Simulation summary

Calculations on NbTe₄ (100) (space group P4/mcc) (thickness t = 6.5 Å) with r2SCAN yield a mean distance to the nearest neighbour of 2.853 Å, a distance between the film's outermost nuclei of 4.330 Å and a shortest distance between two atoms of 2.842 Å.
With HSE06, we obtain for CsLuTe₂ (space group P6₃/mmc) a computed band gap of 2.08 eV.
Calculations on a substitutional Pt impurity at the Ru site (PtRu) (site 4 of 4) in Ni₃Ru₇ (space group P-6m2) (with 14.3% platinum) with PBEsol+DMFT yield a largest lasting moment of a d shell in the paramagnet of 0.354 μB and a largest instantaneous moment of a d shell of 1.588 μB.
With PET-OMat-S (machine-learned potential), we obtain for VB3 (space group C2/m) (remark: without LO-TO splitting) a top optical phonon of 871 cm-1.